Within CCSD(T)//ωB97X-D3(BJ), the gas-phase dissociative electron attachment e⁻ + AlMe2(NC4H8) → AlMe2 + NC4H8⁻ (ligand: pyrrolidino) (remark: not checked against measurements) is found to have a thermochemical threshold energy at 0 K of 3.51 eV. The lithium–zinc complex (Li_Ga–Zn_Ga) in hexagonal GaN (total spin moment of 1 μB in the -2 charge state and 0 μB in the -3 charge state) was studied in HISS (remark: the pair isn't bound at some charges; from an extrapolated curve; such barriers missed their lab check, and real ones can be far lower), where its classical capture barrier from the configuration-coordinate curves (hole capture at charge -3) equals 1.60 eV. An O atom (bonded to 1 Ga and 2 Zn; 3.27 Å from the defect) at an O vacancy (charge 0; the missing O was bonded to 3 Ga; nearest metals Ga at 1.5 Å, Ga at 1.9 Å, Ga at 2.2 Å, Ga at 3.1 Å and Zn at 3.4 Å) in a-GaZnO (Ga:Zn = 2:1) was studied in LAK on r²SCAN geometries (remark: such values missed their lab check; a learned potential made the glass; includes a lasting rearrangement of the glass), where its quadrupole coupling C_Q of ¹⁷O equals 4.15 MHz. Within r²SCAN+rVV10, the initially bare SrO-terminated tetragonal SrTiO₃(001) surface with 2 Cl in place of each of 2.5 O per nm² (A = 1.21 nm² per surface cell) (remark: a rebuilt layer, which a real surface needn't reach) is found to have a mean Bader charge (added Cl bonded to 4 Sr and 1 Ti) of -0.82 e, a mean Cl-Ti bond length (added Cl bonded to 4 Sr and 1 Ti) of 2.883 Å and a mean Cl-Sr bond length (added Cl bonded to 4 Sr and 1 Ti) of 3.089 Å. Niobium on the silicon sublattice at the Si-core 30° Shockley partial dislocation in SiC (No. 216) (Burgers vector 1/6⟨112⟩, line along ⟨110⟩, glide plane (111), core structure: glide set, with its core atoms paired along the line, one defect per 12.3 Å of line) was studied in r2SCAN (remark: this method missed its lab check in Si), where its binding energy to the dislocation (positive if they attract, Fermi level 0.49 eV above the valence band) equals 0.73 eV and its binding energy to the dislocation (positive if they attract, Fermi level 1.72 eV above the valence band) equals 0.98 eV. Within r2SCAN, an O atom (bonded to 3 In; 3.70 Å from the defect) at interstitial H (charge -1; as H on metal; nearest metals In at 1.9 Å, In at 2.1 Å, Ga at 2.3 Å, Ga at 2.6 Å and In at 2.8 Å) in non-crystalline In–Ga–Zn oxide with [In]:[Ga]:[Zn] = 10:1:1 (remark: not checked against measurements; a learned potential made the glass; usually not the lowest form at this charge; without the cell's charged background, about 0.2 eV higher per unit of positive charge; with the core hole its sign may differ) is found to have an initial-state O 1s binding-energy shift (relative to its element's mean in the defect-free film) of -0.01 eV and an initial-state O 1s binding-energy shift (relative to the same atom without the defect) of -0.03 eV. The O_i–O_i defect pair in Mo (No. 229) (supercell, N_sites = 108) was studied in PBEsol on rescaled r²SCAN geometries (remark: not checked against measurements; the interaction reaches far, so further shells and periodic images may matter; only an order of magnitude, with no vibrational entropy), where its log10 of the equilibrium pairing constant (the pairs' concentration over the product of the lone atoms', all per host atom, in dilute solution at 100 °C) equals 12.2 and its log10 of the equilibrium pairing constant (the pairs' concentration over the product of the lone atoms', all per host atom, in dilute solution at 400 °C) equals 6.8. A Zn atom (bonded to 4 O; 2.67 Å from the defect) at an O vacancy (charge +2; the missing O was bonded to 1 In, 1 Ga and 2 Zn; nearest metals Zn at 1.9 Å, Ga at 2.2 Å, In at 2.6 Å, Zn at 2.7 Å and Zn at 3.0 Å) in InGaZnO₄ in a low-density amorphous state at 4.75 g/cm³ was studied in r2SCAN (remark: such values missed their lab check; a learned potential made the glass; includes a lasting rearrangement of the glass), where its quadrupole coupling C_Q of ⁶⁷Zn equals -31.4 MHz and its field-gradient asymmetry η equals 0.59. Within harmonic transition-state theory on r²SCAN+rVV10//rev-vdW-DF2, the reaction CoH* + H* → Co* + H₂* on Co(0001) (remark: the same calculation in rev-vdW-DF2 missed its lab check on barriers; the saddle is only one stage's, and another may be higher; DFT didn't follow the whole path) is found to have a log10 of the forward rate constant in s⁻¹ (200 °C, per site at unit coverages) of 1.6, a log10 of the forward rate constant in s⁻¹ (300 °C, per site at unit coverages) of 3.8, a log10 of the forward rate constant in s⁻¹ (400 °C, per site at unit coverages) of 5.3 and a log10 of the backward rate constant in s⁻¹ (300 °C, per site at unit coverages) of 8.6. Within optB88-vdW//rev-vdW-DF2, the reaction Ru(acac)2(CO)2(g) + 2 Al(CH3)3(g) → Ru(s) + 2 Al(acac)(CH3)2(g) + CH3CCH(g) + HCHO(g) + 1/2 O2(g) (acac: acetylacetonate) (remark: this method missed its lab check, putting depositions too far uphill) is found to have an electronic reaction energy of 0.61 eV, a reaction free energy with each gas at 1 bar (200 °C) of -0.33 eV, a reaction free energy with each gas at 1 bar (300 °C) of -0.50 eV and a reaction free energy with each gas at 1 bar (400 °C) of -0.68 eV. Within r²SCAN+rVV10, the reaction B-O + HCl → B-Cl + H-O of one molecule with one B-O bond in borosilicate glass with four B to 15 Si (modelled as Si30B8O72) (at one 1.37 Å bond picked for a low product, with the attacked B bonded to 3 O, and the leaving O to 2 B at an angle of 130° to the bond) (remark: not checked against measurements; the glass is a bond-switching model) is found to have an energy of the molecule beside the bond before it reacts (relative to the free gas and the empty glass) of -0.43 eV. An ordered monolayer of the phosphonic acid C12H11O3P (R-PO(OH)2 → RPO3H* + ½ H2, R = biphenyl-4-yl) on (111) face of bare gold (3.92 × 10¹⁴ molecules/cm², 2 per cell) was studied in rev-vdW-DF2 (remark: this kind of calculation missed its lab check; such tilts were far too large; without the herringbone reconstruction), where its mean tilt of the tails from the surface normal equals 33 degrees. Within r²SCAN+rVV10, the band of the bend of SiH bonded to three Si (4 modes per cell) beside the reacting site before the step SiH2Cl2(g) → SiH2Cl* + Cl* (at two bonded surface atoms (bare Ge and bare Ge)) on otherwise H-passivated (110) surface of Si (A_cell = 1.3 nm²) is found to have a harmonic wavenumber of the band's lowest mode of 618 cm-1 and a harmonic wavenumber of the band's highest mode of 635 cm-1. the Si-O bond-breaking step in wet etching of SiO₂ (modeled by the Si(OH)₃-OSi(OSiH₃)₃ cluster) by liquid water (associative mechanism, in pure water, 3 extra water molecules treated explicitly) was studied in PBE0-D3(BJ)/SMD//B3LYP-D4 (remark: this method missed its lab check), where its Gibbs energy of the reactant complex relative to the separated reactants (25 °C) equals 8.1 kJ/mol, its Gibbs energy of the first intermediate relative to the separated reactants (adduct, 25 °C) equals 51.6 kJ/mol, its Gibbs energy of the second intermediate relative to the separated reactants (adduct, 25 °C) equals 76.4 kJ/mol, its Gibbs energy of the third transition state relative to the separated reactants (H transfer, 25 °C) equals 76.1 kJ/mol, its Gibbs energy of the third intermediate relative to the separated reactants (adduct, 25 °C) equals 78.3 kJ/mol and its Gibbs energy of the product complex relative to the separated reactants (25 °C) equals 26.7 kJ/mol. Within r2SCAN, a Zn atom (bonded to 4 O; 3.05 Å from the defect) at interstitial H (charge -1; as a hydroxyl; nearest metals Zn at 2.4 Å, Zn at 2.4 Å, Zn at 2.7 Å, Zn at 2.8 Å and Zn at 2.9 Å) in amorphous In-Zn oxide (In:Zn = 1:3) (remark: such values missed their lab check; a learned potential made the glass; it may ionize in a larger cell; metals trap two of the electrons, and in HSE06 such forms are almost never as stable as charge +1; includes a lasting rearrangement of the glass) is found to have a quadrupole coupling C_Q of ⁶⁷Zn of -15.9 MHz and a field-gradient asymmetry η of 0.38. Niobium incorporated on the indium sublattice in zinc-blende InSb (No. 216) (Δμi = 0 for all elements, relative to the elemental phases) was studied in rev-vdW-DF2 with HSE06 band edges (remark: an unsure finite-size correction; a lower state may be missing; not checked against measurements), where its formation energy with Fermi level in mid gap equals 2.04 eV and its most stable charge with Fermi level in mid gap equals 1 e. The removal of one surface atom as HfF4(g) on rearranged form of fluorinated monoclinic HfO2(-111), with F, after adsorbing 6.1 HF per nm² (1.31 nm² cell) was studied in RPBE//r²SCAN+rVV10 (remark: not checked against measurements; a rebuilt layer, which a real surface needn't reach; an upper bound), where its removal energy (at the easiest site found, with any ligands taken from the surface) equals 0.94 eV. Within PBEsol ΔSCF on HSE06 geometries, an O atom (bonded to 3 Al at 1.76 to 1.84 Å; 2.4 Å from the defect's centre; 1.0 Å into the amorphous Al2O3 from the interface) at an O vacancy (charge 0; 1.9 Å into the amorphous Al2O3 from the interface) in a stack of amorphous-Al₂O₃/β-Ga₂O₃(2̄01) stack (remark: atoms' shifts narrowly missed their lab check; one small model of the interface; the glass has partly ordered) is found to have a core-level O 1s binding-energy shift (relative to the same atom without the defect) of -0.06 eV, an initial-state part of the O 1s shift (relative to the same atom without the defect) of 0.28 eV and a final-state (screening) part of the O 1s shift (relative to the same atom without the defect) of -0.34 eV. a Ga vacancy decorated with H near the interface of a pseudomorphic Al0.25Ga0.75N layer on GaN(0001) (4.2 Å into the Al0.25Ga0.75N from interface 1, the Ga face, (0001), of GaN against Al0.25Ga0.75N) was studied in HSE06 (remark: one site in one model), where its net spin moment (charge state 0) equals 2 μB, its length of the H atom's shortest bond, to N (charge state 0) equals 1.024 Å, its intrinsic atomic orbital (IAO) charge of the H atom (charge state 0) equals 0.31 e and its largest Hirshfeld spin of one atom, on N (charge state 0) equals 0.72 μB. Within HSE06 on r²SCAN geometries, an In atom (bonded to 5 O; 3.29 Å from the defect) at an O vacancy holding one H (charge +1; as H on metal; the missing O was bonded to 2 Ga; nearest metals Ga at 1.8 Å, Ga at 2.0 Å, Ga at 2.7 Å, In at 3.3 Å and In at 3.6 Å) in a-InGaO (In:Ga = 1:2) (remark: such values missed their lab check, which had only other elements; a learned potential made the glass) is found to have a quadrupole coupling C_Q of ¹¹⁵In of 267 MHz. Within RPBE//rev-vdW-DF2, the reaction Ti(N(CH3)2)4* + H* → Ti(N(CH3)2)3* + HN(CH3)2* on Si/Ti-terminated Ti5Si3(0001) (remark: the program warned about an electronic state; an H atom lies under the surface at this top, so a lower path may exist; a much lower path may exist; only an estimate, as no saddle converged) is found to have an activation barrier from the separately adsorbed reactants of 2.12 eV. Within rev-vdW-DF2, the reaction Ir(MeCp)(chd)* → Ir(cyclo[CH2CHCHCHCHCH])(MeCp)* + H* on Ir(111) precovered with 5.6 CO per nm² (1.61 nm² cell, chd: 1,3-cyclohexadiene) (remark: this method missed its lab check on clean surfaces' barriers; includes a transfer of charge that depends on the cell, and is probably overstated) is found to have an activation barrier from the adsorbed reactant of 0.07 eV. A Si atom (in C2H6ClSi; bonded to 2 C and Cl, and to O of the surface) of reacted SiMe2Cl2 (split into C2H6ClSi (on O) and Cl (on Al)) on bare (0001) surface of α-Al₂O₃ (adsorbed at a surface density of 0.73 × 10¹⁴ per cm²) was studied in r²SCAN ΔSCF on r²SCAN+rVV10 geometries (remark: not checked against measurements; other products may be lower), where its core-level Si 2p3/2 binding-energy shift (relative to Si bonded to 2 C and 2 Cl in gaseous SiMe2Cl2) equals -1.21 eV, its initial-state part of the Si 2p3/2 shift (relative to Si bonded to 2 C and 2 Cl in gaseous SiMe2Cl2) equals -0.35 eV and its final-state (screening) part of the Si 2p3/2 shift (relative to Si bonded to 2 C and 2 Cl in gaseous SiMe2Cl2) equals -0.86 eV. A Si atom (bonded to 1 H at 1.52 Å and 4 O at 1.70 to 1.72 Å; bonded to the added H; 5.4 Å into the amorphous SiO2 from the interface) at interstitial H (charge -1; 5.1 Å into the amorphous SiO2 from the interface) in a stack of SiO₂-covered Si(001) strained by 1.5% in biaxial compression was studied in HSE06 ΔSCF (remark: atoms' shifts narrowly missed their lab check; one small model of the interface; the frozen core made Si's shifts 12% too large in test molecules), where its core-level Si 2p binding-energy shift (relative to the same atom without the defect) equals -2.23 eV. The titanium–oxygen complex (Ti_In–Oᵢ) in bixbyite In₂O₃ (charge +1, on the In site with 6 O at 2.13 to 2.23 Å, atom: O with 1 O at 1.47 Å, 1 Ti at 2.02 Å and 2 In at 2.21 to 2.33 Å, bonded to the defect's own O) was studied in r²SCAN ΔSCF (remark: such values missed their lab check), where its core-level O 1s binding-energy shift (relative to the perfect crystal) equals 2.92 eV, its initial-state part of the O 1s shift (relative to the perfect crystal) equals 2.70 eV and its final-state (screening) part of the O 1s shift (relative to the perfect crystal) equals 0.22 eV. Pb on Ga's site in beta-Ga2O3 (C2/m) (on the Ga site with 6 O neighbours at a mean 2.00 Å, net spin 1 μB at charge 0 and 0 μB at charge -1) was studied in r2SCAN (remark: one charge is never the lowest (negative U); the host also self-traps holes; such barriers missed their lab check, and real ones can be far lower), where its classical capture barrier from the configuration-coordinate curves (hole capture at charge -1) equals 0.74 eV and its Marcus capture barrier (hole capture at charge -1) equals 0.72 eV. Within r²SCAN+rVV10//rev-vdW-DF2, the reaction SiH₃CH₃* → CH₃* + SiH₃* on Si-terminated NbSi₂(101̄2) precovered with 7.8 CH₃O per nm² (lateral cell area: 1.53 nm²) (remark: not checked against measurements; the surface itself rearranges; an adsorbed state may be short-lived; the layer rearranges into a higher form than its reference, and a lower one may exist) is found to have a reaction energy (each species adsorbed separately) of 0.74 eV. the aqueous cleavage of the Si-Si bond of SiH(OSiH3)(SiH3)-SiH3 (a cluster model of silicon's native oxide) by HF2⁻ with NH4⁺ (1 M pre-complexed etchant, +3 explicit H2O, associative route) was studied in LC-ωPBE-D3(BJ)/SMD//B3LYP-D4 (remark: this method missed its lab check), where its Gibbs energy of the reactant complex relative to the separated reactants (25 °C) equals 34.9 kJ/mol, its Gibbs energy of the first transition state relative to the separated reactants (Si-F forms and 2 H transfers, 25 °C) equals 45.8 kJ/mol, its Gibbs energy of the first intermediate relative to the separated reactants (adduct, 25 °C) equals 39.7 kJ/mol, its Gibbs energy of the second transition state relative to the separated reactants (Si-Si breaks, 25 °C) equals 96.5 kJ/mol, its Gibbs energy of the second intermediate relative to the separated reactants (with the bond broken and a new group on the center, 25 °C) equals 88.8 kJ/mol and its Gibbs energy of the third transition state relative to the separated reactants (Si-F forms and 3 H transfers, 25 °C) equals 92.4 kJ/mol. ZrCl4 adsorbed on zinc-blende ZnS(110), with one H2S for each top Zn, a third of them split into SH and H (coverage 0.82 per nm², intact) was studied in RPBE-D3//r²SCAN+rVV10 (remark: not checked against measurements; at best metastable, as a reacted form is lower in r2SCAN+rVV10), where its adsorption energy (negative if bound) equals -0.75 eV. 2H-MoTe2 (P63/mmc) with Ta on 4.17% of the Mo sites (5.4×10²⁰ cm⁻³) (bulk layered crystal, periodic array of neutral dopants, at the undoped r2SCAN+rVV10 lattice, no spin-orbit coupling) was studied in TASK on r²SCAN+rVV10 geometries (remark: the same calculation in HSE06 missed its lab check), where its calculated change in the band gap (undoped host with as many holes in jellium) equals 0.003 eV. Ta solute at the Σ5 (310)[001] STGB in bcc W (substituted for W, areal solute concentration 1.26 atoms/nm²) was studied in r2SCAN, where its shortest Ta-W distance equals 2.71 Å, its Bader charge of the Ta solute equals 0.82 e and its expansion normal to the boundary, relative to the clean one equals 0.02 Å. The carbon–silicon complex (C_N–Si_B) in BN (No. 216) (charge +1, spin 1/2, about C3v symmetry, nucleus: Si with 3 N at 1.69 Å and 1 C at 1.74 Å, part of the defect, 1.74 Å from the atom with the most spin) was studied in HSE06 (remark: probably depends on the cell's size; the isotropic part lacks core polarization), where its isotropic ²⁹Si hyperfine coupling a equals -70.4 MHz and its axial ²⁹Si hyperfine coupling b (A∥ = a + 2b) equals -18.2 MHz.